Q: What does DFT (r2SCAN) give for orthorhombic K2Nd(NO3)5·2H2O [Fdd2]?
A: The electron effective mass mn* (density of states) is 16 m_e, the Nc at 300 K is 1.6e+21 cm⁻³, the energy separation between the two lowest conduction bands is 0.00 eV, the effective mass of a hole (m*h) is 37 m_e, the density-of-states mass md* for holes is 15 m_e and the VB effective density of states at 300 K is 1.5e+21 cm⁻³.

Q: What does r²SCAN+U+rVV10 give for trigonal Mg2CoCl6 [P-31m]?
A: The electron effective mass mn* (density of states) is 10 m_e, the Nc at 300 K is 8.4e+20 cm⁻³, the separation between the lowest conduction band and the next one of the same spin is 0.70 eV, the effective mass of a hole (m*h) is 14 m_e, the density-of-states mass md* for holes is 21 m_e and the VB effective density of states at 300 K is 2.4e+21 cm⁻³.

Task: estimate the r²SCAN+rVV10 result for trigonal DyHoCBr2 [P3m1].
Answer: electron effective mass mn* (density of states) 1.5 m_e, Nc at 300 K 4.8e+19 cm⁻³, energy separation between the two lowest conduction bands 3.43 eV, effective mass of a hole (m*h) 1.6 m_e, density-of-states mass md* for holes 5.5 m_e and VB effective density of states at 300 K 3.2e+20 cm⁻³

Task: estimate the r²SCAN+rVV10 result for monoclinic Cs3SmTb2Te6 [C2/m].
Answer: electron effective mass mn* (density of states) 1.2 m_e, Nc at 300 K 3.3e+19 cm⁻³, energy separation between the two lowest conduction bands 0.28 eV, effective mass of a hole (m*h) 0.53 m_e, density-of-states mass md* for holes 1.1 m_e and VB effective density of states at 300 K 2.8e+19 cm⁻³

Q: What does r²SCAN+rVV10 give for rhombohedral TlGdTe2 [R-3m]?
A: The electron effective mass mn* (density of states) is 2.7 m_e, the Nc at 300 K is 1.1e+20 cm⁻³, the separation between the lowest conduction band and the next one of the same spin is 0.05 eV, the effective mass of a hole (m*h) is 0.27 m_e, the density-of-states mass md* for holes is 0.26 m_e and the VB effective density of states at 300 K is 3.4e+18 cm⁻³.

Task: estimate the DFT (r2SCAN) result for tetragonal NaOsF8 [P4/nmm].
Answer: electron effective mass mn* (density of states) 19 m_e, Nc at 300 K 2.1e+21 cm⁻³, separation between the lowest conduction band and the next one of the same spin 0.00 eV, effective mass of a hole (m*h) 30 m_e, density-of-states mass md* for holes 23 m_e and VB effective density of states at 300 K 2.7e+21 cm⁻³

Task: estimate the r²SCAN+rVV10 result for monoclinic Na2In2GeS6 [Cc].
Answer: electron effective mass mn* (density of states) 0.52 m_e, Nc at 300 K 9.3e+18 cm⁻³, energy separation between the two lowest conduction bands 0.09 eV, effective mass of a hole (m*h) 1.7 m_e, density-of-states mass md* for holes 4.2 m_e and VB effective density of states at 300 K 2.1e+20 cm⁻³

Task: estimate the r²SCAN+U result for Li2VCl4 [Cmmm].
Answer: electron effective mass mn* (density of states) 4.7 m_e, Nc at 300 K 2.6e+20 cm⁻³, separation between the lowest conduction band and the next one of the same spin 0.12 eV, effective mass of a hole (m*h) 8.5 m_e, density-of-states mass md* for holes 13 m_e and VB effective density of states at 300 K 1.1e+21 cm⁻³

Q: What does r²SCAN+rVV10 give for triclinic USeBr [P-1]?
A: The electron effective mass mn* (density of states) is 2.1 m_e, the Nc at 300 K is 7.5e+19 cm⁻³, the separation between the lowest conduction band and the next one of the same spin is 0.00 eV, the energy separation to the opposite-spin conduction band minimum is 0.50 eV, the effective mass of a hole (m*h) is 7.8 m_e and the density-of-states mass md* for holes is 5.5 m_e.

Task: estimate the DFT (r2SCAN) result for Rb2ReH9 [P-62m].
Answer: electron effective mass mn* (density of states) 1.6 m_e, Nc at 300 K 4.9e+19 cm⁻³, energy separation between the two lowest conduction bands 0.03 eV, effective mass of a hole (m*h) 11 m_e, density-of-states mass md* for holes 13 m_e and VB effective density of states at 300 K 1.2e+21 cm⁻³

Task: estimate the DFT (r2SCAN) result for orthorhombic FrAgF5 [Immm].
Answer: electron effective mass mn* (density of states) 2.3 m_e, Nc at 300 K 8.8e+19 cm⁻³, separation between the lowest conduction band and the next one of the same spin 1.17 eV, effective mass of a hole (m*h) 0.13 m_e, density-of-states mass md* for holes 2.3 m_e and VB effective density of states at 300 K 8.6e+19 cm⁻³

Q: What does r²SCAN+U give for orthorhombic cerium scandate (CeScO3) [Pnma]?
A: The electron effective mass mn* (density of states) is 30 m_e, the Nc at 300 K is 4.1e+21 cm⁻³, the separation between the lowest conduction band and the next one of the same spin is 0.00 eV, the density-of-states mass md* for holes is 35 m_e, the VB effective density of states at 300 K is 5.2e+21 cm⁻³ and the energy separation to the next valence band of the same spin is 0.00 eV.

Task: estimate the r²SCAN+rVV10 result for Cs2SnI6 [Fm-3m].
Answer: electron effective mass mn* (density of states) 0.21 m_e, Nc at 300 K 2.4e+18 cm⁻³, energy separation between the two lowest conduction bands 4.03 eV, effective mass of a hole (m*h) 1.2 m_e, density-of-states mass md* for holes 4.4 m_e and VB effective density of states at 300 K 2.3e+20 cm⁻³

Q: What does DFT (r2SCAN) give for tetragonal SrCd4O5 [I4/m]?
A: The electron effective mass mn* (density of states) is 0.21 m_e, the Nc at 300 K is 2.4e+18 cm⁻³, the effective mass of a hole (m*h) is 1.9 m_e, the density-of-states mass md* for holes is 8.6 m_e, the VB effective density of states at 300 K is 6.3e+20 cm⁻³ and the E(VB) − E(VB−1) is 0.00 eV.

Q: What does r²SCAN+rVV10 give for monoclinic Rb2Tm2ZrS6 [C2/m]?
A: The electron effective mass mn* (density of states) is 1.3 m_e, the Nc at 300 K is 3.7e+19 cm⁻³, the energy separation between the two lowest conduction bands is 0.33 eV, the effective mass of a hole (m*h) is 0.81 m_e, the density-of-states mass md* for holes is 1.9 m_e and the VB effective density of states at 300 K is 6.7e+19 cm⁻³.

Task: estimate the r²SCAN+rVV10 result for orthorhombic Cs2AgBi [Cmcm].
Answer: electron effective mass mn* (density of states) 0.25 m_e, Nc at 300 K 3.1e+18 cm⁻³, energy separation between the two lowest conduction bands 0.15 eV, effective mass of a hole (m*h) 2.7 m_e, density-of-states mass md* for holes 4.1 m_e and VB effective density of states at 300 K 2.1e+20 cm⁻³